Calculated properties

formula & system & method & remark & electric quadrupole coupling constant C_Q of the ²H nucleus [MHz] & EFG asymmetry parameter η \\
\hline
low-density amorphous InGaZnO$_4$ (4.75 g/cm³) & H atom (neighbours Ga at 1.62 Å (which has 3 O), In at 1.91 Å (4 O); nearest O at 2.76 and 2.76 Å) at an O vacancy holding one H (charge -1; as H on metal; the missing O was bonded to 2 In and 1 Ga; nearest metals Ga at 1.7 Å, In at 1.9 Å, Ga at 3.3 Å, Zn at 3.6 Å and In at 3.7 Å) & r²SCAN & such values missed their lab check, which had only other elements; a learned potential made the glass; it may ionize in a larger cell; metals trap two of the electrons, and in HSE06 such forms are almost never as stable as charge +1 & 0.098 & 0.07 \\